Simulation summary

Crystal, Space group, Case, Functional, Remark, Lowest plasmon energy ħω_p (highest-conductivity or averaged polarization) [eV]
PtCdSb, F-43m, -, "r2SCAN, for the best-conducting or the mean polarisation", -, 12.42
cubic Y2PdCd, Fm-3m, "wavelength: 633, thickness: 10", "PBEsol, for the best-conducting or the mean polarisation", above a zero of ε1 at 2.26 eV that is too damped to count, 9.84
tetragonal GaAl, P4/mmm, -, "r2SCAN, for the best-conducting or the mean polarisation", -, 14.71
KAlGe, P4/nmm, -, "r2SCAN, for the best-conducting or the mean polarisation", -, 0.67
hexagonal Y3H2, P63/mmc, -, "r2SCAN+rVV10, for the best-conducting or the mean polarisation", -, 7.37
orthorhombic CaZn4Al, Cmmm, -, "r2SCAN, for the best-conducting or the mean polarisation", -, 12.33
cubic NaMo2O6, Fm-3m, -, "r2SCAN, for the best-conducting or the mean polarisation", -, 1.77
Mg2PdGa, F-43m, -, "r2SCAN, for the best-conducting or the mean polarisation", -, 1.56